{"compound": "TaN", "space_group": "P-6m2", "system": "Ar migration by the interstitial mechanism, at rest Ar takes a site of N and pushes that atom out, at the highest saddle for diffusion in three dimensions, Ar next to 3 N and 4 Ta, host N displaced off the lattice sites", "method": "r2SCAN", "lower Ar vibrational frequency ħω normal to the jump path in a rigid host lattice [meV]": 51, "vibrational quantum of Ar for the higher of two modes orthogonal to the reaction coordinate (rigid host) [meV]": 69}